Computed values

Q: What does r2SCAN+rVV10 give for a C atom (in C4H12NSi; bonded to 3 H and Si; one of 2 alike) of reacted SiMe2(NMe2)2 (split into C4H12NSi (on Hf and O) and C2H6N (on Hf)) on clean (-111) face of HfO2 in the monoclinic phase (surface concentration Γ = 0.76 nm⁻²) (remark: other products may be lower)?
A: The interatomic distance between bonded C and H atoms is 1.09 Å, the interatomic distance between bonded C and Si atoms is 1.85 Å and the perpendicular height above the outermost heavy atom of the adsorbate-free substrate is 2.9 Å.

Q: What does r2SCAN+rVV10 give for a C atom (bonded to 3 H and C; one of 2 alike) of gaseous bis(1-dimethylamino-2-propoxo)nickel (Ni(dmap)2) (isolated gas-phase molecule)?
A: The interatomic distance between bonded C and H atoms is 1.09 Å and the bond distance R(C–C) is 1.52 Å.

Q: What does r2SCAN+rVV10 give for a C atom (bonded to H and 2 C; one of 5 alike) of intact adsorbed aniline on clean Al(111) (surface concentration Γ = 0.91 nm⁻²)?
A: The interatomic distance between bonded C and H atoms is 1.08 Å, the bond distance R(C–C) is 1.39 Å and the perpendicular height above the outermost heavy atom of the adsorbate-free substrate is 3.7 Å.

Task: estimate the r2SCAN+rVV10 result for a C atom (in C5H5Mg; bonded to H, 2 C and Mg; one of 5 alike) of reacted MgCp2 (split into C5H5Mg (on Ni) and C5H5 (on Ni and Si)) on clean (010) face of orthorhombic NiSi (Pnma, shortest axis b) (surface concentration Γ = 0.89 nm⁻²) (remark: the thin slab distorts; the surface is metastable, as it has a lower form; other products may be lower).
Answer: interatomic distance between bonded C and H atoms 1.08 Å, bond distance R(C–C) 1.42 Å, interatomic distance between bonded C and Mg atoms 2.33 Å and perpendicular height above the outermost heavy atom of the adsorbate-free substrate 4.1 Å

Q: What does r2SCAN+rVV10 give for a C atom (in C5H5Co; bonded to H, 2 C and Co; one of 5 alike) of the adsorbed product of the step Si-H* + CoCp2 → Si-Co(C5H5)* + CpH on Si(100)-(2×1):H with H–Si–Si–H dimers (surface concentration Γ = 0.85 nm⁻²) (remark: the product may have lower forms)?
A: The interatomic distance between bonded C and H atoms is 1.08 Å, the minimum C–C bond length is 1.42 Å, the d_max(C–C) is 1.44 Å, the interatomic distance between bonded C and Co atoms is 2.07 Å and the perpendicular height above the outermost heavy atom of the adsorbate-free substrate is 2.9 Å.

Task: estimate the r2SCAN+rVV10 result for a C atom (in C9H21O6Ti; bonded to 3 H and C; one of 6 alike) of the adsorbed product of the step O-Ti(OiPr)3* + O3 → O-Ti(OiPr)2(OCMe2-OOOH)* (earlier: Ti(OiPr)4 binds at O-H and loses OiPr as iPrOH) on hydroxylated anatase TiO2(001) at a terminal OH coverage of 4.7 nm⁻² (surface concentration Γ = 0.78 nm⁻²) (remark: the real surface's full reconstruction is left out; the product may have lower forms).
Answer: interatomic distance between bonded C and H atoms 1.09 Å, bond distance R(C–C) 1.52 Å and perpendicular height above the outermost heavy atom of the adsorbate-free substrate 4.4 Å

Task: estimate the r2SCAN+rVV10 result for a C atom (bonded to H, 2 C and Mg; one of 2 alike) of intact adsorbed MgCp2 on clean Ru(0001) (surface concentration Γ = 0.99 nm⁻²) (remark: partly dissociated, with a bond stretched by over 18%).
Answer: interatomic distance between bonded C and H atoms 1.09 Å, minimum C–C bond length 1.40 Å, d_max(C–C) 1.44 Å, interatomic distance between bonded C and Mg atoms 2.27 Å and perpendicular height above the outermost heavy atom of the adsorbate-free substrate 3.4 Å

Task: estimate the r2SCAN+rVV10 result for a C atom (bonded to 2 H and C, and to N of the surface) of intact adsorbed C2H4 on clean (10-10)-oriented AlN surface (surface concentration Γ = 1.08 nm⁻²).
Answer: interatomic distance between bonded C and H atoms 1.10 Å, bond distance R(C–C) 1.55 Å, bond length between adsorbate C and surface N 1.52 Å and perpendicular height above the outermost heavy atom of the adsorbate-free substrate 1.5 Å

Task: estimate the r2SCAN+rVV10 result for a C atom (in CH3; bonded to 3 H, and to 3 Rh of the surface) of reacted ZnMe2 (split into CH3Zn (on Rh) and CH3 (on Rh)) on clean Rh(111) (surface concentration Γ = 1.01 nm⁻²) (remark: other products may be lower).
Answer: interatomic distance between bonded C and H atoms 1.12 Å, d_min(C_ads–Rh_surf) 2.23 Å, max. C-Rh bond length (adsorbate-substrate) 2.25 Å and perpendicular height above the outermost heavy atom of the adsorbate-free substrate 1.7 Å

Task: estimate the r2SCAN+rVV10 result for a C atom (bonded to 2 H, C and S) of intact adsorbed EtSH on clean (100)-oriented TiN surface (surface concentration Γ = 0.86 nm⁻²).
Answer: interatomic distance between bonded C and H atoms 1.09 Å, bond distance R(C–C) 1.52 Å, interatomic distance between bonded C and S atoms 1.83 Å and perpendicular height above the outermost heavy atom of the adsorbate-free substrate 3.2 Å

Q: What does r2SCAN+rVV10 give for a C atom (bonded to 3 H and C) of intact adsorbed EtOH on distorted cubic TaN(100) without adsorbates (surface concentration Γ = 0.65 nm⁻²) (remark: the thin slab distorts; the surface is metastable, as it has a lower form)?
A: The interatomic distance between bonded C and H atoms is 1.09 Å, the bond distance R(C–C) is 1.51 Å and the perpendicular height above the outermost heavy atom of the adsorbate-free substrate is 3.1 Å.

Q: What does r2SCAN+rVV10 give for a C atom (bonded to 3 H and C) of intact adsorbed EtOH on 0.5 ML O(3-fold hollow)/Mo(110)-(2×1) (surface concentration Γ = 0.89 nm⁻²)?
A: The interatomic distance between bonded C and H atoms is 1.09 Å, the bond distance R(C–C) is 1.50 Å and the perpendicular height above the outermost heavy atom of the adsorbate-free substrate is 3.0 Å.

Task: estimate the RPBE at r2SCAN's lattice result for the H_i-C_O associate in quartz (SiO2) (#154) (C1-symmetric defect with net charge 0).
Answer: C-H bond distance at the defect site 1.088 Å

Q: What does r2SCAN+rVV10 give for a C atom (in C8H11O2Si; bonded to H and 2 C; one of 5 alike) of the adsorbed product of the step N-H* + SiPh(OMe)3 → N-SiPh(OMe)2* + MeOH on β-Si3N4(0001) surface with 6.0 NH2 and 6.0 NH groups per nm² (surface concentration Γ = 0.67 nm⁻²) (remark: the product may have lower forms)?
A: The interatomic distance between bonded C and H atoms is 1.08 Å, the minimum C–C bond length is 1.39 Å, the d_max(C–C) is 1.40 Å and the perpendicular height above the outermost heavy atom of the adsorbate-free substrate is 2.9 Å.

Task: estimate the r2SCAN+rVV10 result for a C atom (in C4H10AlO; bonded to H, O and 2 C) of reacted AlMe2(OiPr) (split into C4H10AlO (on Ir and O) and CH3 (on O)) on Ir(111)-(2×2) with 0.25 ML of O in fcc sites (surface concentration Γ = 0.98 nm⁻²) (remark: other products may be lower).
Answer: interatomic distance between bonded C and H atoms 1.10 Å, interatomic distance between bonded C and O atoms 1.44 Å, minimum C–C bond length 1.51 Å, d_max(C–C) 1.52 Å and perpendicular height above the outermost heavy atom of the adsorbate-free substrate 2.1 Å

Task: estimate the r2SCAN+rVV10 result for a C atom (bonded to 3 H and C) of intact adsorbed acetic acid on bare InP(110) (coverage 0.68 per nm²).
Answer: interatomic distance between bonded C and H atoms 1.09 Å, bond distance R(C–C) 1.49 Å and perpendicular height above the outermost heavy atom of the adsorbate-free substrate 2.7 Å